First-principles data

Task: estimate the RPBE ΔSCF on r2SCAN+rVV10 geometries result for an O atom (in C6H5CoO; bonded to C, and to Rh of the surface) of the adsorbed product of the step CoCp(CO)2 → Co(C5H5)(CO)* + CO* on clean Rh(111) surface (adsorbed at a surface density of 1.01 × 10¹⁴ per cm²) (remark: not checked against measurements; the product may have lower forms).
Answer: core-level O 1s binding-energy shift (relative to O bonded to C in gaseous CoCp(CO)2, after adding the adsorbate-free surface's work function) -3.16 eV

Q: What does r2SCAN ΔSCF on HSE06 geometries give for an O atom (bonded to 2 Si at 1.63 to 1.65 Å with an angle of 153°; 3.2 Å from the defect's centre; 0.9 Å into the amorphous SiO2 from the interface) at an N dangling bond (backed by two Si) with Se in place of the N (charge 0; 2.1 Å into the amorphous SiO2 from the interface) in a stack of N-incorporated SiO2 on Si(001) (remark: atoms' shifts narrowly missed their lab check; one small model of the interface)?
A: The core-level shift (CLS) of O 1s from its mean binding energy inside the pristine (defect-free) amorphous SiO2 is -0.69 eV.

Q: What does r2SCAN ΔSCF give for Cl_{O}–Cl_{O} in α-aluminum(III) oxide (R-3c, No. 167) (charge +2, atom: O with 3 Al at 1.78 to 1.90 Å, 2.2 Å from the defect) (remark: such values missed their lab check)?
A: The O 1s XPS chemical shift relative to the defect-free host is -0.44 eV, the initial-state O 1s binding-energy shift with respect to the pristine crystal is -0.43 eV and the final-state contribution to the O 1s core-level shift relative to the perfect crystal is -0.01 eV.

Q: What does HSE06 ΔSCF on r2SCAN geometries give for the Be_{In} defect in c-diindium trioxide (charge -1, on the In site with 6 O at 2.13 to 2.23 Å, atom: O with 3 In at 2.06 to 2.14 Å, 3.1 Å from the defect) (remark: such values missed their lab check)?
A: The O 1s XPS chemical shift relative to the defect-free host is -1.19 eV.

Task: estimate the r2SCAN ΔSCF result for an O atom (of a hydroxyl; neighbours Zn at 1.96 Å (which has 4 O), Zn at 2.10 Å (5 O), Zn at 2.13 Å (4 O); H at 0.981 Å; 0.98 Å from the defect) at interstitial H (charge +1; as a hydroxyl; nearest metals Zn at 2.5 Å, Zn at 2.5 Å, Zn at 2.6 Å, Zn at 2.6 Å and Zn at 2.6 Å) in amorphous indium zinc oxide with an atomic In:Zn ratio of 1:3 (remark: a learned potential made the glass; includes a lasting rearrangement of the glass; without the cell's charged background, about 0.2 eV higher per unit of positive charge).
Answer: O 1s chemical shift in binding energy, referenced to the average of all O sites in the defect-free film 1.50 eV

Task: estimate the r2SCAN ΔSCF result for Al on Ga's site next to Si on Ga's site in InGaZnO4 (P2/m) (Ga and Zn ordered in rows, charge +1, atom: O with 1 Si at 1.63 Å and 2 Zn at 2.02 to 2.03 Å, 1.6 Å from the defect) (remark: such values missed their lab check).
Answer: O 1s binding energy shift with respect to the corresponding site in the pristine bulk 0.90 eV, O 1s binding energy minus its site-averaged value in the defect-free lattice 0.98 eV, O 1s initial-state CLS vs. the equivalent site in defect-free bulk 0.45 eV and screening contribution to the O 1s binding-energy shift with respect to the corresponding site in the pristine crystal 0.45 eV

Task: estimate the HSE06 ΔSCF result for an O atom (bonded to 1 Si at 1.61 Å and 1 Hf at 2.01 Å with an angle of 141°; 0.1 Å into the amorphous SiO2 from the SiO2/HfO2 interface nearest the channel's lower face) in a stack of HfO2/SiO2 on Si0.75Ge0.25(001) pseudomorphically strained to Si (remark: atoms' shifts narrowly missed their lab check; one small model of the interface; the alloy is an ordered stand-in).
Answer: O 1s core-level shift relative to the mean binding energy inside the amorphous SiO2 on the channel's top face -1.34 eV

Q: What does LAK ΔSCF on r2SCAN geometries give for an O atom (neighbours Ga at 1.84 Å (which has 4 O), Ga at 1.86 Å (4 O), Ga at 1.94 Å (5 O)) in amorphous 4:2:3 indium-gallium-zinc oxide (quenched structure 4, no defects) (remark: not checked against measurements; a learned potential made the glass)?
A: The O 1s chemical shift in binding energy, referenced to the average of all O sites in the defect-free film is 0.70 eV.

Q: What does r2SCAN ΔSCF on HSE06 geometries give for an O atom (bonded to 2 Si at 1.70 to 1.71 Å and 1 Hf at 2.33 Å; 1.4 Å into the amorphous SiO2 from the interface) in a stack of amorphous SiO2 capped with amorphous HfO2 (remark: atoms' shifts narrowly missed their lab check; one small model of the interface; includes this model's interface dipole)?
A: The O 1s XPS peak shift towards higher binding energy from the average position inside the amorphous HfO2 is 2.19 eV.

Task: estimate the PBEsol ΔSCF on HSE06 geometries result for an O atom (bonded to 2 Si at 1.59 to 1.63 Å with an angle of 154°; 2.6 Å from the defect's centre; 0.4 Å into the amorphous Si4O5N2 from the interface) at interstitial H (charge +1; 1.0 Å into the Si from the interface) in a stack of (001)Si/Si4O5N2 structure (remark: atoms' shifts narrowly missed their lab check; one small model of the interface).
Answer: O 1s BE shift vs. the same atom without the defect 0.80 eV, O 1s initial-state shift referenced to the same atom without the defect 0.76 eV and ΔE_B^final(O 1s), screening term only, vs. the same atom without the defect 0.04 eV

Q: What does LAK ΔSCF on r2SCAN geometries give for an O atom (of a hydroxyl; neighbours Ga at 1.86 Å (which has 4 O), Ga at 1.90 Å (5 O); H at 0.983 Å; 0.98 Å from the defect) at interstitial H (charge +1; as a hydroxyl; nearest metals Ga at 2.4 Å, Ga at 2.6 Å, Ga at 2.6 Å, Ga at 2.8 Å and Ga at 3.4 Å) in amorphous Ga-Zn oxide (Ga:Zn = 5:1) (remark: a learned potential made the glass; includes a lasting rearrangement of the glass; without the cell's charged background, about 0.2 eV higher per unit of positive charge)?
A: The O 1s chemical shift in binding energy, referenced to the average of all O sites in the defect-free film is 1.45 eV.

Task: estimate the HSE06 ΔSCF on r2SCAN geometries result for H_{i}–V_{Si} in α-quartz silicon(IV) oxide (P3221, No. 154) (charge -3, atom: O with 1 Si at 1.54 Å, 1.7 Å from the defect) (remark: such values missed their lab check; an unsure alignment).
Answer: O 1s XPS chemical shift relative to the defect-free host -5.94 eV

Q: What does LAK ΔSCF on r2SCAN geometries give for an O atom (neighbours Ga at 1.83 Å (which has 5 O), Zn at 1.83 Å (4 O), Ga at 1.85 Å (4 O); 2.98 Å from the defect) at an O vacancy holding one H (charge +1; as H on metal; the missing O was bonded to 3 Ga; nearest metals Ga at 1.9 Å, Ga at 2.4 Å, Ga at 2.6 Å, Ga at 3.0 Å and Zn at 3.3 Å) in amorphous Ga-Zn oxide (Ga:Zn = 2:1) (remark: not checked against measurements; a learned potential made the glass; includes a lasting rearrangement of the glass; without the cell's charged background, about 0.2 eV higher per unit of positive charge)?
A: The O 1s chemical shift in binding energy, referenced to the average of all O sites in the defect-free film is -0.68 eV.

Q: What does r2SCAN ΔSCF on r2SCAN+rVV10 geometries give for an O atom (in C5H7O2; bonded to C, and to Zn of the surface; one of 2 alike) of reacted acetylacetone (enol) (split into C5H7O2 (on Zn) and H (on O)) on hydroxylated wz-ZnO(0001) (5.6 μ-OH nm⁻²) (adsorbed at a surface density of 0.92 × 10¹⁴ per cm²) (remark: not checked against measurements; the slab has an unscreened polarization field; other products may be lower)?
A: The O 1s binding energy minus that of O bonded to C in gaseous acetylacetone is -2.25 eV, the initial-state part of the O 1s shift (relative to O bonded to C in gaseous Hacac) is -0.84 eV and the final-state (screening) part of the O 1s shift (relative to O bonded to C in gaseous Hacac) is -1.41 eV.

Task: estimate the HSE06 ΔSCF on r2SCAN geometries result for an O atom (of a hydroxyl; neighbours In at 2.09 Å (which has 5 O), In at 2.19 Å (6 O); H at 0.985 Å; 0.98 Å from the defect) at interstitial H (charge +1; as a hydroxyl; nearest metals In at 2.5 Å, In at 2.7 Å, In at 2.7 Å, In at 2.9 Å and Ga at 2.9 Å) in amorphous 3:2:1 indium-gallium-zinc oxide (remark: a learned potential made the glass; without the cell's charged background, about 0.2 eV higher per unit of positive charge).
Answer: O 1s chemical shift in binding energy, referenced to the average of all O sites in the defect-free film 1.28 eV

Q: What does HSE06 ΔSCF on r2SCAN geometries give for an O atom (neighbours Zn at 1.88 Å (which has 3 O), Zn at 1.97 Å (4 O), Zn at 1.99 Å (4 O), In at 2.25 Å (6 O); 3.62 Å from the defect) at an O vacancy holding one H (charge -1; as H on metal; the missing O was bonded to 1 In and 2 Zn; nearest metals Zn at 1.8 Å, In at 2.1 Å, Zn at 2.8 Å, Zn at 2.8 Å and Zn at 3.0 Å) in amorphous In-Ga-Zn oxide (In:Ga:Zn = 1:3:6) (remark: not checked against measurements; a learned potential made the glass; it may ionize in a larger cell; metals trap two of the electrons, and in HSE06 such forms are almost never as stable as charge +1; without the cell's charged background, about 0.2 eV higher per unit of positive charge)?
A: The O 1s chemical shift in binding energy, referenced to the average of all O sites in the defect-free film is -0.50 eV.

Q: What does r2SCAN ΔSCF on r2SCAN+rVV10 geometries give for an O atom (in OH; bonded to H, and to Si and Co of the surface; donating an H bond to O) of reacted H2O2 (split into OH (on Si) and OH (on Co and Si)) on adsorbate-free CoSi2(111) cut to expose an intact Si-Co-Si sandwich layer (adsorbed at a surface density of 0.91 × 10¹⁴ per cm²) (remark: not checked against measurements; other products may be lower)?
A: The ΔBE(O 1s) vs. O bonded to H and O in H2O2(g), adsorbate-free work function added is -3.87 eV, the initial-state part of the O 1s shift (relative to O bonded to H and O in gaseous H2O2, after adding the adsorbate-free surface's work function) is 0.20 eV and the final-state (screening) part of the O 1s shift (relative to O bonded to H and O in gaseous H2O2, after adding the adsorbate-free surface's work function) is -4.07 eV.

Q: What does r2SCAN ΔSCF give for the Sn_{Ga} defect in beta-gallium sesquioxide (charge +1, on the Ga site with 6 O at 1.94 to 2.07 Å, atom: O with 2 Ga at 1.86 to 1.98 Å and 1 Sn at 2.03 Å, 2.0 Å from the defect) (remark: such values missed their lab check)?
A: The O 1s binding energy shift with respect to the corresponding site in the pristine bulk is 0.74 eV, the O 1s binding energy minus its site-averaged value in the defect-free lattice is 0.51 eV, the O 1s initial-state CLS vs. the equivalent site in defect-free bulk is 0.78 eV and the screening contribution to the O 1s binding-energy shift with respect to the corresponding site in the pristine crystal is -0.04 eV.

Q: What does PBEsol ΔSCF on HSE06 geometries give for an O atom (bonded to 2 Si at 1.61 to 1.63 Å with an angle of 135°; 2.6 Å into the amorphous SiO2 from the SiO2/HfO2 interface nearest the channel's lower face) in a stack of HfO2-on-SiO2 dielectric stack on the (110) surface of silicon (remark: atoms' shifts narrowly missed their lab check; one small model of the interface)?
A: The O 1s core-level shift relative to the mean binding energy inside the amorphous SiO2 on the channel's top face is 0.17 eV, the initial-state term of the O 1s XPS chemical shift, measured from the mean peak position within the amorphous SiO2 layer on the upper channel surface is 0.05 eV and the final-state shift ΔE_final(O 1s) from the mean line inside the a-SiO2 on the upper channel surface is 0.12 eV.

Q: What does r2SCAN ΔSCF on r2SCAN+rVV10 geometries give for an O atom (in Cl2MoO2; bonded to Mo, and to Al and 2 Ru of the surface) of reacted MoO2Cl2 (split into Cl2MoO (on Al and Ru) and O (on Al and Ru)) on clean RuAl(110) surface (adsorbed at a surface density of 1.00 × 10¹⁴ per cm²) (remark: not checked against measurements; other products may be lower)?
A: The ΔBE(O 1s) vs. O bonded to Mo in MoO2Cl2(g) (adsorbate-free surface work function Φ added) is -3.57 eV, the O 1s CLS in the initial-state approximation, relative to O bonded to Mo in gas-phase MoO2Cl2, after addition of the adsorbate-free slab's work function is -0.85 eV and the electronic relaxation part of the work-function-corrected oxygen 1s XPS shift vs. O attached to Mo in MoO2Cl2 vapour (Φ of the adsorbate-free surface added) is -2.72 eV.

Q: What does r2SCAN ΔSCF give for the O atom (of those within 4 Å) whose 1s level changes most at an O vacancy (charge +2) in amorphous Ga-Zn oxide (Ga:Zn = 1:1) (remark: not checked against measurements; a learned potential made the glass; without the cell's charged background, about 0.2 eV higher per unit of positive charge; some sites include a lasting rearrangement of the glass)?
A: The mean shift in O 1s core-electron binding energy (ΔCEBE) across 8 sites, measured from the oxygen average in the defect-free film is 0.59 eV, the ΔBE(O 1s) relative to the O mean in the defect-free film (min of 8 sites) is -1.02 eV and the shift in O 1s core-electron binding energy (ΔCEBE) from the O average of the film without defects, maximum of 8 sites is 1.34 eV.

Task: estimate the PBEsol ΔSCF on r2SCAN+rVV10 geometries result for an O atom (in HO2; bonded to H and O, and to Zr of the surface; donating an H bond to O) of reacted H2O2 (split into HO2 (on Zr) and H (on O)) on hydroxylated monoclinic ZrO2 (-111) facet with 4.5 μ-OH groups per nm² (adsorbed at a surface density of 0.75 × 10¹⁴ per cm²) (remark: not checked against measurements; other products may be lower; less sure, as electrons probably drifted into a level that the hole pulls down).
Answer: BE(O 1s) − BE(O 1s of O bonded to H and O in gaseous H2O2) -2.95 eV

Task: estimate the r2SCAN ΔSCF result for the V_{O} defect in HfZrO4 (hafnium zirconate) (Pc, No. 7) (polar orthorhombic phase, Hf and Zr in alternate (001) planes, charge -2, on the O site with 2 Hf at 2.13 to 2.25 Å and 2 Zr at 2.13 to 2.26 Å, atom: O with 1 Hf at 2.08 Å and 2 Zr at 2.11 to 2.23 Å, 4.2 Å from the defect) (remark: such values missed their lab check).
Answer: O 1s binding energy shift with respect to the corresponding site in the pristine bulk -0.68 eV, O 1s binding energy minus its site-averaged value in the defect-free lattice -0.90 eV, O 1s initial-state CLS vs. the equivalent site in defect-free bulk -0.55 eV and screening contribution to the O 1s binding-energy shift with respect to the corresponding site in the pristine crystal -0.13 eV

Task: estimate the HSE06 ΔSCF result for an O atom (bonded to 2 Al at 1.79 to 1.80 Å and 1 Ga at 1.90 Å; 1.3 Å into the amorphous Al2O3 from the interface) in a stack of amorphous In3GaZn2O8 capped with amorphous Al2O3 (remark: atoms' shifts narrowly missed their lab check; one small model of the interface; includes this model's interface dipole).
Answer: O 1s XPS peak shift towards higher binding energy from the average position inside the amorphous In3GaZn2O8 1.33 eV